hybrid DFT (HSE06) run on w-aluminum nitride finished: hole effective mass mh* harmonically averaged over directions = 0.676 m₀, median optical excitation energy = 10.54 eV
rVV10 run on tungsten dichloride dioxide [Cc, No. 9], atomically thin sheet, 3 layers (remark: doubtful) finished: hole effective mass mh* harmonically averaged over directions = 9.080 m₀
DFT (r2SCAN) run on Li6TaBiO8 [Fmm2, No. 42] (remark: doubtful) finished: hole effective mass mh* harmonically averaged over directions = 2.642 m₀
HLE16 run on ordered Mg0.5Hg0.5S0.25Te0.75 [Pm, No. 6] finished: hole effective mass mh* harmonically averaged over directions = 0.387 m₀
DFT (r2SCAN) run on PbCl3 [Fm-3m, No. 225] finished: hole effective mass mh* harmonically averaged over directions = 0.630 m₀
DFT (PBEsol) run on ordered Cs0.5Rb1.5TlCl5 [Pmm2, No. 25] (remark: doubtful) finished: hole effective mass mh* harmonically averaged over directions = 1.657 m₀
DFT (r2SCAN) run on RbHgBr3 [C2/m] finished: hole effective mass mh* harmonically averaged over directions = 1.111 m₀
DFT (PBEsol) run on Rb4I3BrF4 [Amm2, No. 38] finished: hole effective mass mh* harmonically averaged over directions = 1.246 m₀, formation energy referenced to the I4/mmm phases of RbIF and RbBrF = -4.396 meV per atom
r2SCAN+D3(BJ)-ATM run on Zn6S5Te [C2, No. 5] finished: hole effective mass mh* harmonically averaged over directions = 0.398 m₀
GLLB-SC run on ordered Hf0.5Zr0.5S0.5Se1.5 [Cm, No. 8] finished: hole effective mass mh* harmonically averaged over directions = 0.327 m₀
DFT (PBEsol) run on NaAgC2 [P4/mmm, No. 123] finished: hole effective mass mh* harmonically averaged over directions = 0.854 m₀, isotropic shear modulus μ (Hill approximation) = 21.09 GPa, VRH Young's modulus = 54.44 GPa, C11 = 41.92 GPa, C12 = 15.04 GPa
rev-vdW-DF2 run on BaSiSe3 [C2/m, No. 12] (remark: doubtful) finished: hole effective mass mh* harmonically averaged over directions = 1.124 m₀
DFT (PBEsol) run on ordered Mg0.5Zn0.5Pb3S4 [P-1, No. 2] finished: hole effective mass mh* harmonically averaged over directions = 0.221 m₀
DFT (LDA) run on In5P3S3 [Pmm2, No. 25] (remark: doubtful) finished: hole effective mass mh* harmonically averaged over directions = 1.119 m₀
HISS run on SnZrBr6 [R-3, No. 148] (remark: doubtful) finished: hole effective mass mh* harmonically averaged over directions = 1.309 m₀
DFT (LDA) run on SrAl2Te4 [P4/nbm, No. 125] finished: hole effective mass mh* harmonically averaged over directions = 0.524 m₀